r2SCAN meta-GGA gives In<sub>2</sub>NiTi<sub>6</sub> (space group P-62m, hexagonal) a mean Bader basin volume (Ti) of 13.8 Å³, a mean Bader basin volume (Ni) of 21.3 Å³ and a mean Bader basin volume (In) of 27.7 Å³.
r2SCAN meta-GGA predicts that GaRu<sub>2</sub>Sc (space group P4/mmm, tetragonal) has a mean Bader basin volume (Sc) of 9.7 Å³, a mean Bader basin volume (Ru) of 19.1 Å³ and a mean Bader basin volume (Ga) of 11.9 Å³.
r2SCAN+rVV10 predicts that Hg<sub>3</sub>Rb<sub>2</sub>Br<sub>8</sub> (space group C2/m, monoclinic) has a mean Bader basin volume (Rb) of 28.4 Å³, a mean Bader basin volume (Hg) of 25.0 Å³ and a mean Bader basin volume (Br) of 39.0 Å³.
r2SCAN+rVV10 predicts that BiIn2Te3 (space group Immm) has a mean Bader basin volume (Bi) of 28.0 Å³, a mean Bader basin volume (In) of 24.4 Å³ and a mean Bader basin volume (Te) of 37.3 Å³.
r2SCAN+rVV10 gives ZnCdTlCl<sub>5</sub> (space group C2/c, monoclinic) a mean Bader basin volume (Tl) of 31.2 Å³, a mean Bader basin volume (Cd) of 16.1 Å³, a mean Bader basin volume (Zn) of 12.6 Å³ and a mean Bader basin volume (Cl) of 30.8 Å³.
r2SCAN meta-GGA gives WMn<sub>2</sub>Si (space group P4/mmm, tetragonal) a mean Bader basin volume (Mn) of 10.8 Å³, a mean Bader basin volume (W) of 14.1 Å³ and a mean Bader basin volume (Si) of 12.3 Å³.
r2SCAN meta-GGA gives FeSi (space group C2/m, monoclinic) a mean Bader basin volume (Fe) of 10.9 Å³ and a mean Bader basin volume (Si) of 11.2 Å³.
r2SCAN meta-GGA gives Ni<sub>4</sub>CoTi<sub>5</sub> (space group P4/mmm, tetragonal) a mean Bader basin volume (Ti) of 10.2 Å³, a mean Bader basin volume (Co) of 16.2 Å³ and a mean Bader basin volume (Ni) of 16.8 Å³.
r2SCAN meta-GGA predicts that Ga<sub>9</sub>Co<sub>4</sub>Ti<sub>11</sub> (space group Cmmm, orthorhombic) has a mean Bader basin volume (Ti) of 11.1 Å³, a mean Bader basin volume (Co) of 15.8 Å³ and a mean Bader basin volume (Ga) of 18.6 Å³.
r2SCAN meta-GGA predicts that AuAg<sub>3</sub>La (space group P2<sub>1</sub>/m, monoclinic) has a mean Bader basin volume (La) of 22.2 Å³, a mean Bader basin volume (Ag) of 20.3 Å³ and a mean Bader basin volume (Au) of 24.5 Å³.
r2SCAN meta-GGA gives CrHgPoO<sub>6</sub> (space group C2/c, monoclinic) a mean Bader basin volume (Hg) of 22.9 Å³, a mean Bader basin volume (Cr) of 6.3 Å³, a mean Bader basin volume (Po) of 16.2 Å³ and a mean Bader basin volume (O) of 14.6 Å³.
r2SCAN meta-GGA gives VSb<sub>2</sub> (space group I4/mcm, tetragonal) a mean Bader basin volume (V) of 12.4 Å³ and a mean Bader basin volume (Sb) of 25.9 Å³.
r2SCAN+rVV10 gives SnAcCsSe<sub>3</sub> (space group P2<sub>1</sub>/m, monoclinic) a mean Bader basin volume (Cs) of 39.6 Å³, a mean Bader basin volume (Ac) of 26.1 Å³, a mean Bader basin volume (Sn) of 26.3 Å³ and a mean Bader basin volume (Se) of 42.2 Å³.
r2SCAN meta-GGA gives CuZrSi (space group Pnma, orthorhombic) a mean Bader basin volume (Zr) of 14.2 Å³, a mean Bader basin volume (Cu) of 14.0 Å³ and a mean Bader basin volume (Si) of 18.1 Å³.
r2SCAN+rVV10 predicts that C<sub>6</sub>H<sub>9</sub>AsO<sub>6</sub> (space group R3c, rhombohedral) has a mean Bader basin volume (C) of 8.3 Å³, a mean Bader basin volume (H) of 6.0 Å³, a mean Bader basin volume (As) of 17.7 Å³ and a mean Bader basin volume (O) of 16.3 Å³.
r2SCAN meta-GGA gives PtMgCe (space group P-62m, hexagonal) a mean Bader basin volume (Ce) of 22.3 Å³, a mean Bader basin volume (Mg) of 7.8 Å³ and a mean Bader basin volume (Pt) of 38.1 Å³.
r2SCAN+U gives CaLaFeO4 (space group C2221) a mean Bader basin volume (Ca) of 12.2 Å³, a mean Bader basin volume (La) of 18.1 Å³, a mean Bader basin volume (Fe) of 7.1 Å³ and a mean Bader basin volume (O) of 13.5 Å³.
r2SCAN meta-GGA gives Pd<sub>9</sub>Cr<sub>2</sub>Mg (space group P4/mmm, tetragonal) a mean Bader basin volume (Mg) of 5.4 Å³, a mean Bader basin volume (Cr) of 10.7 Å³ and a mean Bader basin volume (Pd) of 16.9 Å³.
r2SCAN meta-GGA predicts that GaCaBaGe (space group Amm2, orthorhombic) has a mean Bader basin volume (Ba) of 31.2 Å³, a mean Bader basin volume (Ca) of 17.7 Å³, a mean Bader basin volume (Ga) of 36.9 Å³ and a mean Bader basin volume (Ge) of 37.4 Å³.
r2SCAN+rVV10 predicts that CaPdBi2 (space group P4/nmm) has a mean Bader basin volume (Ca) of 14.4 Å³, a mean Bader basin volume (Pd) of 21.9 Å³ and a mean Bader basin volume (Bi) of 33.3 Å³.
r2SCAN meta-GGA predicts that HgBaO<sub>2</sub> (space group R-3m, rhombohedral) has a mean Bader basin volume (Ba) of 26.0 Å³, a mean Bader basin volume (Hg) of 33.1 Å³ and a mean Bader basin volume (O) of 18.1 Å³.
r2SCAN meta-GGA predicts that Ni<sub>5</sub>CaSb<sub>3</sub> (space group Cmcm, orthorhombic) has a mean Bader basin volume (Ca) of 15.0 Å³, a mean Bader basin volume (Ni) of 13.9 Å³ and a mean Bader basin volume (Sb) of 23.7 Å³.
r2SCAN meta-GGA gives TiHfCAs (space group P6<sub>3</sub>mc, hexagonal) a mean Bader basin volume (Hf) of 12.3 Å³, a mean Bader basin volume (Ti) of 9.2 Å³, a mean Bader basin volume (C) of 14.6 Å³ and a mean Bader basin volume (As) of 22.2 Å³.
r2SCAN meta-GGA predicts that Mn<sub>2</sub>NbHf (space group I4/mmm, tetragonal) has a mean Bader basin volume (Hf) of 16.1 Å³, a mean Bader basin volume (Nb) of 19.3 Å³ and a mean Bader basin volume (Mn) of 16.4 Å³.